Simulation summary

r2SCAN meta-GGA run on Ba3GaAs3(100) (Pnma) finished: surface energy = 0.6 J/m²